DFT results

## perovskite SrHfO3 supercell of 8 formula units with 1 Hf replaced by Ca and 1 O removed, lowest arrangement found, stress-free, space group P1, pseudocubic axes a ≤ b ≤ c
DFT (LDA) results
remark: the same calculation in PBEsol on the r2SCAN+rVV10 structure missed its lab check
aa component of the electronic dielectric tensor: 4.35
optical dielectric constant along the b axis: 4.29
optical permittivity ε∞ along c: 4.32

## layered Ruddlesden-Popper perovskite Ba3Sn2O7, stress-free, space group I4/mmm, the ideal Ruddlesden-Popper cell's axes a ≤ b
DFT-PBEsol results
remark: the same calculation in PBEsol on the r2SCAN+rVV10 structure missed its lab check
aa component of the electronic dielectric tensor: 4.56
optical dielectric constant along the b axis: 4.56
optical permittivity ε∞ along c: 4.63

## 8-formula-unit anatase TiO2 cell containing 1 Pb_Ti and 2 F_O, lowest arrangement found, stress-free, space group P-42m, the ideal anatase cell's axes a ≤ b
PBEsol on r2SCAN+rVV10 geometries results
remark: this method missed its lab check
aa component of the electronic dielectric tensor: 5.87
optical dielectric constant along the b axis: 5.87
optical permittivity ε∞ along c: 5.82

## perovskite SrHfO3 with 1 Mg_Hf and 2 Nb_Hf substitutions in 8 formula units, lowest arrangement found, stress-free, space group P-1, pseudocubic axes a ≤ b ≤ c
DFT (LDA) results
remark: the same calculation in PBEsol on the r2SCAN+rVV10 structure missed its lab check
aa component of the electronic dielectric tensor: 4.59
optical dielectric constant along the b axis: 4.63
optical permittivity ε∞ along c: 4.61

## rutile TiO2, (110) film at -2% biaxial strain, space group Imma, the ideal rutile cell's axes a ≤ b
PBEsol on r2SCAN+rVV10 geometries results
remark: this method missed its lab check
aa component of the electronic dielectric tensor: 7.09
optical dielectric constant along the b axis: 7.09
optical permittivity ε∞ along c: 8.49

## Hf-alloyed SrTiO3 perovskite with 1 Hf on the Ti sublattice per 4 formula units, (111) film at +2% biaxial strain, space group P1, pseudocubic axes a ≤ b ≤ c
DFT (LDA) results
remark: the same calculation in PBEsol on the r2SCAN+rVV10 structure missed its lab check; for one orientation of the dopants
aa component of the electronic dielectric tensor: 5.57
optical dielectric constant along the b axis: 5.60
optical permittivity ε∞ along c: 5.48

## rutile TiO2 with 2 Ti replaced by La and 1 oxygen vacancy in a supercell of 16 formula units, lowest arrangement found, stress-free, space group P1, the ideal rutile cell's axes a ≤ b
DFT-PBEsol results
remark: the same calculation in PBEsol on the r2SCAN+rVV10 structure missed its lab check; the rutile cell is partly reconstructed; the rutile cell can't hold a distortion that may lower it
aa component of the electronic dielectric tensor: 5.99
optical dielectric constant along the b axis: 6.00
optical permittivity ε∞ along c: 6.80

## rutile-phase TiO2 containing 1 La and 1 V in place of Ti atoms per 8 formula units, lowest arrangement found, stress-free, space group P1, the ideal rutile cell's axes a ≤ b
PBEsol on r2SCAN+rVV10 geometries results
remark: this method missed its lab check; the rutile cell is partly reconstructed
aa component of the electronic dielectric tensor: 5.66
optical dielectric constant along the b axis: 5.62
optical permittivity ε∞ along c: 6.32

## perovskite SrHfO3 supercell of 8 formula units with 2 Hf replaced by Sc and 1 O removed, lowest arrangement found, stress-free, space group Pm, pseudocubic axes a ≤ b ≤ c
DFT-PBEsol results
remark: the same calculation in PBEsol on the r2SCAN+rVV10 structure missed its lab check
aa component of the electronic dielectric tensor: 4.36
optical dielectric constant along the b axis: 4.39
optical permittivity ε∞ along c: 4.40

## rutile-phase TiO2 containing 1 La and 1 P in place of Ti atoms per 8 formula units, lowest arrangement found, stress-free, space group P1, the ideal rutile cell's axes a ≤ b
DFT-PBEsol results
remark: the same calculation in PBEsol on the r2SCAN+rVV10 structure missed its lab check; the rutile cell is partly reconstructed
aa component of the electronic dielectric tensor: 4.75
optical dielectric constant along the b axis: 5.16
optical permittivity ε∞ along c: 5.72

## 8-formula-unit anatase TiO2 cell containing 2 Ta_Ti and 2 N_O, lowest arrangement found, stress-free, space group P2221, the ideal anatase cell's axes a ≤ b
PBEsol on r2SCAN+rVV10 geometries results
remark: this method missed its lab check
aa component of the electronic dielectric tensor: 7.14
optical dielectric constant along the b axis: 7.14
optical permittivity ε∞ along c: 6.66

## rutile TiO2 with 2 Al for Ti and 1 O vacancy in 16 formula units, lowest arrangement found, (101) film strained 50% of the way to the lattice of RuO2, space group P1, the ideal rutile cell's axes
DFT-PBEsol results
remark: the same calculation in PBEsol on the r2SCAN+rVV10 structure missed its lab check; the rutile cell can't hold a distortion that may lower it; for one orientation of the dopants
aa component of the electronic dielectric tensor: 6.26
optical dielectric constant along the b axis: 6.17
optical permittivity ε∞ along c: 7.61

## perovskite-type SrTiO3, (001) film clamped to the lattice of BaSnO3, space group Ima2, pseudocubic axes a ≤ b
DFT-PBEsol results
remark: the same calculation in PBEsol on the r2SCAN+rVV10 structure missed its lab check
aa component of the electronic dielectric tensor: 4.98
optical dielectric constant along the b axis: 4.98
optical permittivity ε∞ along c: 5.45

## rutile TiO2 with 1 Ti replaced by Mg and 1 oxygen vacancy in a supercell of 8 formula units, lowest arrangement found, (101) film clamped to the lattice of MoO2, space group P1, the ideal rutile cell's axes
DFT-PBEsol results
remark: the same calculation in PBEsol on the r2SCAN+rVV10 structure missed its lab check; for one orientation of the dopants
aa component of the electronic dielectric tensor: 5.57
optical dielectric constant along the b axis: 5.66
optical permittivity ε∞ along c: 6.63

## Sn-alloyed anatase TiO2 with 1 Sn on the Ti sublattice per 8 formula units, (101) film at -2% biaxial strain, space group Cm, the ideal anatase cell's axes
r2SCAN+rVV10 results
remark: not checked against measurements; from finite fields, so perhaps 2-3% low
aa component of the electronic dielectric tensor: 5.54
optical dielectric constant along the b axis: 5.83
optical permittivity ε∞ along c: 5.27

## rutile TiO2, (111) film strained 25% of the way to the lattice of SnO2, space group C2, the ideal rutile cell's axes a ≤ b
PBEsol on r2SCAN+rVV10 geometries results
remark: this method missed its lab check; its symmetry isn't settled
aa component of the electronic dielectric tensor: 7.22
optical dielectric constant along the b axis: 7.22
optical permittivity ε∞ along c: 8.81

## perovskite SrTiO3 with 3 Hf for Ti in 8 formula units, one quasi-random cell, stress-free, space group P1, pseudocubic axes a ≤ b ≤ c
DFT (LDA) results
remark: the same calculation in PBEsol on the r2SCAN+rVV10 structure missed its lab check
aa component of the electronic dielectric tensor: 5.41
optical dielectric constant along the b axis: 5.42
optical permittivity ε∞ along c: 5.45

## CaTiO3 in the perovskite structure with 1 Y and 1 F substituting for Ti and O, respectively, per 8 f.u., lowest arrangement found, stress-free, space group P1, pseudocubic axes a ≤ b ≤ c
PBEsol on r2SCAN+rVV10 geometries results
remark: this method missed its lab check
aa component of the electronic dielectric tensor: 5.55
optical dielectric constant along the b axis: 5.52
optical permittivity ε∞ along c: 5.33

## rutile TiO2 supercell (8 formula units) with 3 Sn substituting for Ti, one quasi-random cell, stress-free, space group Imm2, the ideal rutile cell's axes a ≤ b
r2SCAN+rVV10 results
remark: not checked against measurements; functionals give different space groups; from finite fields, so perhaps 2-3% low
aa component of the electronic dielectric tensor: 5.16
optical dielectric constant along the b axis: 5.16
optical permittivity ε∞ along c: 6.03

## perovskite SrTiO3 with 4 Ca for Sr in 8 formula units, one quasi-random cell, (110) film at -2% biaxial strain, space group Pm, pseudocubic axes a ≤ b
DFT (LDA) results
remark: the same calculation in PBEsol on the r2SCAN+rVV10 structure missed its lab check; for one orientation of the dopants
aa component of the electronic dielectric tensor: 6.14
optical dielectric constant along the b axis: 5.78
optical permittivity ε∞ along c: 6.18

## Ruddlesden-Popper Sr3Ti2O7 with 2 Hf for Ti in 2 formula units, lowest arrangement found, stress-free, space group Cc, the ideal Ruddlesden-Popper cell's axes a ≤ b
r2SCAN+rVV10 results
remark: not checked against measurements; from finite fields, so perhaps 2-3% low
aa component of the electronic dielectric tensor: 4.32
optical dielectric constant along the b axis: 4.32
optical permittivity ε∞ along c: 4.31

## perovskite BaTiO3 with 4 Ca for Ba in 8 formula units, one quasi-random cell, stress-free, space group Pmm2, pseudocubic axes a ≤ b ≤ c
PBEsol on r2SCAN+rVV10 geometries results
remark: this method missed its lab check
aa component of the electronic dielectric tensor: 6.04
optical dielectric constant along the b axis: 6.04
optical permittivity ε∞ along c: 5.28

## rutile-phase TiO2 containing 1 Pb and 2 Ta in place of Ti atoms per 8 formula units, lowest arrangement found, stress-free, space group Cm, the ideal rutile cell's axes a ≤ b
PBEsol on r2SCAN+rVV10 geometries results
remark: this method missed its lab check
aa component of the electronic dielectric tensor: 5.77
optical dielectric constant along the b axis: 5.77
optical permittivity ε∞ along c: 6.99

## rutile-structured TiO2 with 4 yttrium substituted for titanium and 2 missing oxygen atoms per 8 formula units, lowest arrangement found, stress-free, space group P1, the ideal rutile cell's axes a ≤ b
DFT-PBEsol results
remark: the same calculation in PBEsol on the r2SCAN+rVV10 structure missed its lab check; the rutile cell is probably only metastable
aa component of the electronic dielectric tensor: 4.36
optical dielectric constant along the b axis: 4.49
optical permittivity ε∞ along c: 4.56

## Ba-alloyed SrTiO3 perovskite with 3 Ba on the Sr sublattice per 4 formula units, lowest arrangement found, (001) film at 0% biaxial strain, space group Pm, pseudocubic axes a ≤ b
DFT (LDA) results
remark: the same calculation in PBEsol on the r2SCAN+rVV10 structure missed its lab check; for one orientation of the dopants
aa component of the electronic dielectric tensor: 6.32
optical dielectric constant along the b axis: 6.32
optical permittivity ε∞ along c: 6.37

## anatase TiO2 supercell of 8 formula units with 2 In and 2 Sb substituting for Ti, lowest arrangement found, stress-free, space group P2221, the ideal anatase cell's axes a ≤ b
PBEsol on r2SCAN+rVV10 geometries results
remark: this method missed its lab check
aa component of the electronic dielectric tensor: 5.11
optical dielectric constant along the b axis: 5.11
optical permittivity ε∞ along c: 5.08

## 8-formula-unit perovskite CaTiO3 cell containing 1 Ga in place of Ti and 1 H on interstitial sites, lowest arrangement found, stress-free, space group P1, pseudocubic axes a ≤ b ≤ c
DFT-PBEsol results
remark: the same calculation in PBEsol on the r2SCAN+rVV10 structure missed its lab check
aa component of the electronic dielectric tensor: 5.79
optical dielectric constant along the b axis: 5.83
optical permittivity ε∞ along c: 5.74

## TiO2 in the rutile structure with Sc on 1 of the Ti sites and F on 1 of the O sites in 16 formula units, lowest arrangement found, stress-free, space group Cm, the ideal rutile cell's axes a ≤ b
DFT-PBEsol results
remark: the same calculation in PBEsol on the r2SCAN+rVV10 structure missed its lab check
aa component of the electronic dielectric tensor: 6.85
optical dielectric constant along the b axis: 6.85
optical permittivity ε∞ along c: 8.19

## coherent, periodic (110) multilayer of perovskite-phase SrTiO3 and BaTiO3, 3 and 1 cation planes in turn, stress-free, space group Pm, pseudocubic axes a ≤ b
DFT (LDA) results
remark: the same calculation in PBEsol on the r2SCAN+rVV10 structure missed its lab check
aa component of the electronic dielectric tensor: 6.38
optical dielectric constant along the b axis: 6.38
optical permittivity ε∞ along c: 6.38

## anatase TiO2 supercell of 8 formula units with 3 Ga and 3 Ta substituting for Ti, one quasi-random cell, stress-free, space group P1, the ideal anatase cell's axes a ≤ b
DFT-PBEsol results
remark: the same calculation in PBEsol on the r2SCAN+rVV10 structure missed its lab check
aa component of the electronic dielectric tensor: 4.98
optical dielectric constant along the b axis: 5.28
optical permittivity ε∞ along c: 4.72

## perovskite SrHfO3 with 1 Ga_Hf and 1 Nb_Hf substitutions in 8 formula units, lowest arrangement found, stress-free, space group P-1, pseudocubic axes a ≤ b ≤ c
DFT-PBEsol results
remark: the same calculation in PBEsol on the r2SCAN+rVV10 structure missed its lab check
aa component of the electronic dielectric tensor: 4.57
optical dielectric constant along the b axis: 4.58
optical permittivity ε∞ along c: 4.55

## rutile-structured TiO2 with 4 aluminum substituted for titanium and 2 missing oxygen atoms per 12 formula units, lowest arrangement found, stress-free, space group Pmma, the ideal rutile cell's axes a ≤ b
DFT (LDA) results
remark: the same calculation in PBEsol on the r2SCAN+rVV10 structure missed its lab check
aa component of the electronic dielectric tensor: 5.11
optical dielectric constant along the b axis: 5.11
optical permittivity ε∞ along c: 6.00